{"formula": "reaction cyclo[C(CH2CH3)CH2CH2CHCH]* → EtCpH* + H* on Al/Ir-terminated IrAl(110)", "case": "EtCpH: 1-ethylcyclopentadiene", "xc": "harmonic transition-state theory on optB88-vdW//rev-vdW-DF2", "remark": "the same calculation in rev-vdW-DF2 missed its lab check on barriers; the barrier may be too low, as DFT didn't follow the whole path", "log10 k_f(200 °C) in s⁻¹": 6.1, "log10 k_f(300 °C) in s⁻¹": 7.3, "log10 k_f(400 °C) in s⁻¹": 8.2, "log₁₀(k_−1/s⁻¹), reverse step, per site with θ = 1 for each reacting adsorbate, T = 300 °C": 1.3}
{"formula": "the gas-phase reaction AlI3 + HF → AlFI2 + HI", "xc": "ωB97M(2)//PBE0-D3(BJ)", "heat of reaction at 298 K (ΔH, negative if exothermic) [kJ/mol]": -29.1}
{"formula": "pristine anatase TiO2(101)", "case": "reaction Ti* + SiF4(g) → [1 Si in Ti's place]* + TiF4(g) at a top Ti atom (originally bonded to 5 O), 1.55 nm² cell", "xc": "ωB97M-V//r2SCAN+rVV10", "remark": "not checked against measurements", "conversion-step reaction energy (negative = exothermic) [eV]": 1.28}
{"formula": "inward diffusion of Cl at the Si-terminated NiSi2(111) surface", "case": "2.0 Cl atoms/nm², from its most stable site on the surface to that up to 2.58 Å deep", "xc": "rev-vdW-DF2", "remark": "not checked against measurements; a lower route may have been missed; rough, as the saddle is mainly a motion of other atoms; the saddle leads to a state with a displaced host atom", "ZPE-corrected barrier minus uncorrected barrier [eV]": 0.01, "frequency prefactor evaluated at 300 °C [s⁻¹]": 6.8e+11}
{"formula": "reaction Hf(HN(CH3)2)(N(CH3)2)(NH)* → Hf(N(CH3)2)(NH)* + HN(CH3)2* on Hf/N-terminated HfN(100)", "xc": "RPBE//rev-vdW-DF2", "remark": "the program warned about an electronic state", "activation energy (E_a) relative to the adsorbed reactant state [eV]": 0.77}
{"formula": "niobium trialuminide", "sg": "No. 139", "case": "neutral missing Nb atom (v_Nb), removed Nb referred to the pure element", "xc": "r²SCAN", "remark": "not checked against measurements", "ΔE_f [eV]": 2.8}
{"formula": "SiH2F(a) → SiHF(a) + H(a) on the Si-terminated (112) face of the tetragonal polymorph of WSi2", "xc": "r2SCAN+rVV10//rev-vdW-DF2", "remark": "not checked against measurements; the surface itself rearranges", "reaction energy for separately adsorbed reactants and products [eV]": -0.51}
{"formula": "bare Mo(110)", "case": "bis(dimethylamino)dimethylsilane adsorbed, 1.12 nm² cell", "xc": "transition-state theory on optB88-vdW//r2SCAN+rVV10", "remark": "not checked against measurements; crowded by its periodic images", "E_a(molecular desorption, 250 °C) in the Arrhenius rate law [eV]": 1.49, "log10[k_des,mol (s⁻¹)] at 150 °C": 3.7, "log10[k_des,mol (s⁻¹)] at 250 °C": 7.1, "log10[k_des,mol (s⁻¹)] at 350 °C": 9.4, "log10[k_des,mol (s⁻¹)] at 450 °C": 11.0}
{"formula": "tetragonal KNbO3(001) film (space group P4mm) between two short-circuited SrO-terminated SrIrO3(001) electrodes", "case": "17 cation planes thick, ending in NbO2, cubic perovskite SrIrO3 strained to fit the film, abrupt single-domain model", "xc": "r2SCAN+rVV10", "remark": "not checked against measurements; sensitive to the k-mesh; carriers spilled into the film in r2SCAN+rVV10, so barriers and fields reflect a pinned band edge, not the interface", "mid-film electric displacement [μC/cm2]": 26.6}
{"formula": "silicon", "case": "interstitial Rh atom (Rh_i), charge 0, spin 1/2, about C2v symmetry, nucleus: Si with 4 Si at 2.36 to 2.39 Å and 1 Rh at 2.73 Å, 2.73 Å from the atom with the most spin, mean of 4 alike", "xc": "PBEsol on HSE06 geometries", "remark": "not a gapped ground state in this method; sensitive to the k-mesh; rough, as it's sensitive to the k-mesh; the isotropic part lacks core polarization", "A_iso(²⁹Si) [MHz]": -4.27, "²⁹Si anisotropic hyperfine parameter b (with A∥ = a + 2b) [MHz]": -2.39}
{"formula": "0.25 ML O(hcp)/Ru(0001)-(2×2)", "case": "C atom (bonded to H and 2 C, and to O of the surface) of intact adsorbed benzaldehyde, coverage 0.99 per nm²", "xc": "PBEsol ΔSCF on r2SCAN+rVV10 geometries", "remark": "its lab check passed, but had no case like this; a bond of the surface opens", "C 1s core-level binding energy relative to E_F (calibrated against one experimental peak) [eV]": 285.87}
{"formula": "Ni/Si-terminated NiSi(111) with an adlayer of Cl atoms", "case": "1.16 nm² cell", "xc": "r2SCAN+rVV10//rev-vdW-DF2", "remark": "not checked against measurements; the surface itself rearranges; may be far too high, as forms that rebuild the surface were set aside", "mean formation energy per adsorbate at 12.1 per nm², against Cl2(g) [eV]": -1.55}
{"formula": "dissociation of an isolated WF3Cl2 molecule into WF3Cl and Cl⁻ upon capture of a free electron", "xc": "r2SCAN-D4//ωB97X-D3(BJ)", "remark": "not checked against measurements; a ground state's spin is unsure", "thermodynamic energy threshold E_thr at 0 K [eV]": 0.04}
{"formula": "gas-phase reaction ZnCpMe → ZnCp + Me", "xc": "a collision-limit estimate on CCSD(T)//PBE0-D3(BJ)", "remark": "not checked against measurements", "upper limit of log10 k∞ (k∞ in s⁻¹) at 200 °C": -15.9, "upper limit of log10 k∞ (k∞ in s⁻¹) at 300 °C": -9.9, "upper limit of log10 k∞ (k∞ in s⁻¹) at 400 °C": -5.7}
{"formula": "CH3NC(CH3)NC(a) → CH3CNCH3(a) + CN(a), RhAl(110), Al/Rh termination", "xc": "harmonic transition-state theory on r2SCAN+rVV10//rev-vdW-DF2", "remark": "the same calculation in rev-vdW-DF2 missed its lab check on barriers; a lower minimum than the products' lies just after the saddle", "log₁₀(k_−1/s⁻¹), reverse step, per site with θ = 1 for each reacting adsorbate, T = 300 °C": 2.9}
{"formula": "aqueous equilibrium [CdCl3(H2O)3]⁻ + Cl⁻ ⇌ [CdCl4]²⁻ + 3 H2O", "xc": "PBE0-D3(BJ)/SMD//B3LYP-D4 with 12 explicit outer waters", "remark": "the same calculation in ωB97M-V/SMD missed its lab check; the method's mean absolute error on like measurements is 2.2 log units", "log10 of the stability constant at 25 °C": 0.9}
{"formula": "SiH(NMe2)3 adsorbed on bare Co(0001)", "case": "coverage 1.19 per nm², intact", "xc": "rev-vdW-DF2", "remark": "the same calculation in r2SCAN+rVV10 missed its lab check; at best metastable, as a reacted form is lower in r2SCAN+rVV10", "adsorption energy, negative when adsorption is favourable [eV]": -1.17}
{"formula": "aqueous cleavage of the Si-Si bond of SiH2(OH)-SiH2PH2 (a cluster model of phosphorus-doped silicon) by OH⁻", "case": "3 further explicit waters, etchant at 1 mol/L, associative path", "xc": "ωB97M-V/SMD//B3LYP-D4", "remark": "this method missed its lab check", "gas-phase electronic energy term in the Gibbs free energy barrier ΔG‡ at 25 °C [kJ/mol]": 19.3, "implicit solvation term in ΔG‡ (25 °C) [kJ/mol]": 21.8, "contribution of the zero-point energy change to the free energy of activation at 25 °C [kJ/mol]": 2.0, "thermal enthalpy contribution to the Gibbs free energy of activation at 25 °C [kJ/mol]": -5.9, "activation entropy term −TΔS‡ at 25 °C [kJ/mol]": 15.2}
{"formula": "rhodium metal", "sg": "No. 225", "case": "vacancy-mediated Ag diffusion, on Rh's site, paired with a vacancy of Rh", "xc": "PBEsol on r2SCAN geometries", "remark": "not checked against measurements", "migration barrier in all three dimensions [eV]": 2.04, "highest transition-state energy among the impurity hops, referenced to the ground-state impurity–vacancy complex [eV]": 1.21, "binding energy of the solute–vacancy pair (positive values mean binding) [eV]": 0.23}
{"formula": "In-Ga-Zn oxide (amorphous, 4:1:1 metal atomic ratio)", "case": "In atom (bonded to 6 O; to 5 O without the defect; 2.70 Å from the defect) at interstitial H (charge +1; as a hydroxyl; nearest metals In at 2.7 Å, In at 2.8 Å, In at 2.9 Å, In at 3.0 Å and In at 3.1 Å)", "xc": "r²SCAN", "remark": "not checked against measurements; a learned potential made the glass; includes a lasting rearrangement of the glass; without the cell's charged background, about 0.2 eV higher per unit of positive charge; with the core hole its sign may differ", "ΔE_B(In 1s, initial state) with respect to the pristine-film In average [eV]": 0.22, "initial-state contribution to the In 1s binding energy shift, referenced to the same atom with no defect present [eV]": -0.12}
{"formula": "Al3Ta", "sg": "I4/mmm", "case": "Ta on Al's site, site of multiplicity 2 and symmetry 4/mmm, D022 structure", "xc": "r2SCAN + dilute-defect thermodynamics", "remark": "not checked against measurements", "effective defect formation energy E_f,eff from the local Arrhenius slope of concentration at 300 °C, stoichiometric compound [eV]": 1.41, "effective formation energy at 300 °C with 0.2 at.% excess Al [eV]": 3.29, "effective formation energy at 300 °C with 0.2 at.% excess Ta [eV]": 0.00}
{"formula": "InP", "sg": "F-43m", "case": "Mg on In's site at the coherent twin boundary on (111), a rotation twin, charge -1", "xc": "HSE06 on r2SCAN geometries (VASP)", "remark": "not checked against measurements; uncertain by about 0.005 eV from the potential step across the fault", "dopant segregation energy at the site closest to the fault plane, taken from the side of the polar fault with the lower dopant energy, negative values meaning segregation is favored [eV]": -0.002, "minimum segregation energy over sites near the planar fault, for the side of the polar fault on which the defect has the lower energy, negative if bound to the fault [eV]": -0.003}
{"formula": "D023 Al3Zr", "sg": "I4/mmm", "case": "(101) top surface, current along [010], single crystal with fully diffuse surfaces, D023 structure", "xc": "r2SCAN + a Boltzmann size-effect model", "remark": "not checked against measurements; its bulk resistivity comes from a calculation that missed its lab check", "ρ(295 K) of a square wire, w = h = 5 nm [micro-ohm cm]": 40.3, "ρ(295 K) of a square wire, w = h = 10 nm [micro-ohm cm]": 24.3, "ρ(295 K) of a square wire, w = h = 20 nm [micro-ohm cm]": 16.1}
{"formula": "initially clean β-Si3N4(10-10) surface after adsorption of 2.3 HF molecules per nm²", "case": "reaction HF(g) → HF(surface, split or whole), 1.32 nm² cell", "xc": "HSE06//r2SCAN+rVV10", "remark": "not checked against measurements; a rebuilt layer, which a real surface needn't reach", "ΔE_r averaged over coverage from 0 to this value [eV]": -4.79, "average ΔE of reaction over the coverage range from 1.5 per nm² to the present coverage [eV]": -4.87}